Computed values

PBEsol gives NbVN$_{2}$ (11$\bar{2}$0) (P3m1) (slab thickness = 9.2 Å) a surface energy σ of 1.69 J m-2.
PET-OMat-S (machine-learned potential) gives ordered Ga$_{0.6}$Al$_{0.4}$As (11$\bar{2}$0) (R3m) (slab thickness = 4.0 Å) a surface energy σ of 0.50 J m-2.
PBE predicts that InBi (001) (P4/nmm) (slab thickness = 9.8 Å) (remark: doubtful: it includes the strain energy of another functional's geometry) has a surface energy σ of 0.17 J m-2.
PBE gives PdNiGeSi (100) (Pmn2$_{1}$) (slab thickness = 7.0 Å) a surface energy σ of 1.32 J m-2.
PBE gives Sc$_{5}$AlN$_{6}$ (100) (C2/m) (slab thickness = 14.2 Å) a surface energy σ of 2.58 J m-2.
PET-OMat-S (machine-learned potential) predicts that NbWMo (010) (Fmm2) (slab thickness = 6.8 Å) has a surface energy σ of 2.77 J m-2.
revPBE gives the (010) surface of Ge2Sb2Te5 (Cm) (6.0 Å film) (remark: doubtful: it includes the strain energy of another functional's geometry) a surface energy σ of 0.05 J m-2.
PET-MAD-S 1.6 (machine-learned potential) gives the (001) surface of rock-salt TiN (Fm-3m) (8.5 Å film) a surface energy σ of 1.30 J m-2.
PBEsol+D3(BJ) gives Ag$_{2}$GeS$_{3}$ (100) (Cmc2$_{1}$) (slab thickness = 17.5 Å) (remark: doubtful: it includes the strain energy of another functional's geometry) a surface energy σ of 0.45 J m-2.
PET-OMat-S (machine-learned potential) predicts that the (110) surface of Ru2GeSi (P4/mmm) (6.3 Å film) has a surface energy σ of 1.36 J m-2.
WC gives hcp Y (10$\bar{1}$1) (P6$_{3}$/mmc) (slab thickness = 10.9 Å) (remark: doubtful: it includes the strain energy of another functional's geometry) a surface energy σ of 1.08 J m-2.
PET-MAD-S 1.6+D3(BJ) (machine-learned potential) predicts that Ga$_{2}$AlAsSb$_{2}$ (100) (Imm2) (slab thickness = 8.6 Å) has a surface energy σ of 0.76 J m-2.
SevenNet-l3i5 (machine-learned potential) predicts that LaSi$_{2}$NbO$_{8}$ (100) (I$\bar{4}$m2) (slab thickness = 3.5 Å) has a surface energy σ of 0.66 J m-2.
MACE-MPA-0 (machine-learned potential) predicts that ordered Hf$_{0.5}$Ti$_{0.5}$O$_{2}$ (100) (C2/m) (slab thickness = 15.2 Å) has a surface energy σ of 0.88 J m-2.
PBEsol gives KLaTi$_{2}$O$_{6}$ (100) (I$\bar{4}$2m) (slab thickness = 8.2 Å) a surface energy σ of 1.00 J m-2.
PET-OMAD-S (machine-learned potential) gives the (100) surface of Ga2AsCl (Pmn21) (6.0 Å film) a surface energy σ of 0.30 J m-2.
PET-OMat-S (machine-learned potential) gives ordered Sn$_{0.5}$Ge$_{0.5}$Te (010) (Cm) (slab thickness = 6.4 Å) a surface energy σ of 0.33 J m-2.
PET-OMAD-S (machine-learned potential) predicts that Ba$_{2}$InBi (110) (Amm2) (slab thickness = 7.2 Å) has a surface energy σ of 0.36 J m-2.
MACE-MPA-0 (machine-learned potential) gives NaCl-type LuS (110) (slab thickness = 5.6 Å) a surface energy σ of 0.86 J m-2.
PBE gives ScBN$_{2}$ (001) (C2/m) (slab thickness = 9.8 Å) a surface energy σ of 0.46 J m-2.
r²SCAN predicts that body-centered cubic Au (001) (slab thickness = 11.6 Å) (remark: doubtful: it includes the strain energy of another functional's geometry) has a surface energy σ of 1.22 J m-2. When Au (Fm-3m) is measured, the mean surface energy is 1.39 J/m² (polycrystal).
PBE gives HfNbCN (110) (P4/mmm) (slab thickness = 9.0 Å) a surface energy σ of 1.45 J m-2.
PBEsol predicts that the (110) surface of CdPdO2 (Pmna) (7.0 Å film) has a surface energy σ of 1.18 J m-2.
PBE predicts that TiTaC$_{2}$ (110) (P4/mmm) (slab thickness = 11.0 Å) has a surface energy σ of 1.55 J m-2.